Calculated properties

ScC2 (space group P6/mmm), constrained to the ScB2 lattice by revPBE -> N(E) within ~0.2 eV of EF 0.500 states/eV per atom, mean Fermi velocity ⟨vF⟩ 5.910 10⁵ m/s
PtCu3 (space group Pm-3m) by r2SCAN -> N(E) within ~0.2 eV of EF 0.397 states/eV per atom